BaO2Y2 (I4/mmm) by r2SCAN (remark: without LO-TO splitting) → highest phonon wavenumber at q = 0 (without LO–TO splitting) 498 cm^-1
Al4SrY (I-4m2) by HISS (remark: without LO-TO splitting) → highest phonon wavenumber at q = 0 (without LO–TO splitting) 399 cm^-1
diyttrium carbide electride (R-3m), -1.6% (0001) biaxial strain by PET-OMAD-S (machine-learned potential) (remark: without LO-TO splitting) → highest phonon wavenumber at q = 0 (without LO–TO splitting) 424 cm^-1
SSe5TiZr2 (Cm) by rVV10 (remark: without LO-TO splitting) → highest phonon wavenumber at q = 0 (without LO–TO splitting) 297 cm^-1
AlSiTe3 (P-31m) by rVV10 (remark: without LO-TO splitting) → highest phonon wavenumber at q = 0 (without LO–TO splitting) 476 cm^-1
AlInPt2 (Cmcm) by PBEsol (remark: without LO-TO splitting) → highest phonon wavenumber at q = 0 (without LO–TO splitting) 386 cm^-1
AsCa4P11 (P1), -2% (100) biaxial strain by r2SCAN (remark: without LO-TO splitting) → highest phonon wavenumber at q = 0 (without LO–TO splitting) 479 cm^-1
PtPdAgAl (P4mm) by PBEsol (remark: without LO-TO splitting) → highest phonon wavenumber at q = 0 (without LO–TO splitting) 345 cm^-1
Li2Nb2OSe3 (P3m1) by r2SCAN (remark: without LO-TO splitting) → highest phonon wavenumber at q = 0 (without LO–TO splitting) 485 cm^-1
AgAl4LaMg (P4/mmm), in the LaAgMgIn4 lattice by r2SCAN (remark: without LO-TO splitting) → highest phonon wavenumber at q = 0 (without LO–TO splitting) 225 cm^-1
BBrCd2ClO3Rb (R3) by MACE-MPA-0 (machine-learned potential) (remark: without LO-TO splitting) → highest phonon wavenumber at q = 0 (without LO–TO splitting) 1182 cm^-1
Al2Ga2N5Y (R3m), in the ScAl2Ga2N5 lattice by PBEsol (remark: without LO-TO splitting) → highest phonon wavenumber at q = 0 (without LO–TO splitting) 817 cm^-1
STe4Zn5 (R3m), shear strain of +3.38% between the [11-20] and [0001] directions by HSE06 (remark: without LO-TO splitting) → highest phonon wavenumber at q = 0 (without LO–TO splitting) 305 cm^-1
HfN2Ti2Zr (Pm) by PET-MAD-S 1.6 (machine-learned potential) (remark: without LO-TO splitting) → highest phonon wavenumber at q = 0 (without LO–TO splitting) 567 cm^-1
C4TaTi2V (P2/m) by PET-OMat-S (machine-learned potential) (remark: without LO-TO splitting) → highest phonon wavenumber at q = 0 (without LO–TO splitting) 756 cm^-1
CoIO6Sr (P312) by LDA+U (remark: without LO-TO splitting) → highest phonon wavenumber at q = 0 (without LO–TO splitting) 710 cm^-1
Ga4N2PAs (P3m1) by r2SCAN (remark: without LO-TO splitting) → highest phonon wavenumber at q = 0 (without LO–TO splitting) 629 cm^-1
AlPSSe3 (P1) by r2SCAN (remark: without LO-TO splitting) → highest phonon wavenumber at q = 0 (without LO–TO splitting) 507 cm^-1
Ge8PbSi3 (P3m1), shear strain of +1.5% between the [1-100] and [11-20] directions by MACE-MPA-0 (machine-learned potential) (remark: without LO-TO splitting) → highest phonon wavenumber at q = 0 (without LO–TO splitting) 348 cm^-1
CaO6Sc2Zr (R3), shear strain of +1.2% between the [11-20] and [0001] directions by r2SCAN (remark: without LO-TO splitting) → highest phonon wavenumber at q = 0 (without LO–TO splitting) 660 cm^-1
Zr2PtS4Se2 (P3m1) by MACE-MPA-0+D3(BJ) (machine-learned potential) (remark: without LO-TO splitting) → highest phonon wavenumber at q = 0 (without LO–TO splitting) 321 cm^-1
Ti2WSi2 (P4/mbm) by PBEsol (remark: without LO-TO splitting) → highest phonon wavenumber at q = 0 (without LO–TO splitting) 495 cm^-1
AlY2Zn3 (Cm) by PBEsol (remark: without LO-TO splitting) → highest phonon wavenumber at q = 0 (without LO–TO splitting) 301 cm^-1
Si5Tl6 (R-3c) by PBEsol (remark: without LO-TO splitting) → highest phonon wavenumber at q = 0 (without LO–TO splitting) 409 cm^-1
Bi2PdSn (Cmmm) by PET-OMat-S (machine-learned potential) (remark: without LO-TO splitting) → highest phonon wavenumber at q = 0 (without LO–TO splitting) 152 cm^-1
SSc2 (P-3m1) by PBEsol (remark: without LO-TO splitting) → highest phonon wavenumber at q = 0 (without LO–TO splitting) 349 cm^-1
Sr2AlTaO6 (C2/m) by MACE-MPA-0 (machine-learned potential) (remark: without LO-TO splitting) → highest phonon wavenumber at q = 0 (without LO–TO splitting) 816 cm^-1
Ag2LaPtGa (I4mm) by PET-MAD-S 1.6 (machine-learned potential) (remark: without LO-TO splitting) → highest phonon wavenumber at q = 0 (without LO–TO splitting) 234 cm^-1
PtS2SeSn (C2/m) by r²SCAN+rVV10 (remark: without LO-TO splitting) → highest phonon wavenumber at q = 0 (without LO–TO splitting) 379 cm^-1
Cu4MgSc (F-43m), under uniaxial strain of -1% in the [111] direction by HSE06 (remark: without LO-TO splitting) → highest phonon wavenumber at q = 0 (without LO–TO splitting) 286 cm^-1
AlGa4P6Tl (P3m1) by PBEsol (remark: without LO-TO splitting) → highest phonon wavenumber at q = 0 (without LO–TO splitting) 451 cm^-1
CoCrN2 (P63mc), on the lattice of CoMoN2 by PBEsol (remark: without LO-TO splitting) → highest phonon wavenumber at q = 0 (without LO–TO splitting) 663 cm^-1